Computed values

Crystal; Space group; Theory; DOS near EF (about ±0.4 eV) [states/eV per atom]
Nb3MoWAl; No. 8; r2SCAN-L; 0.847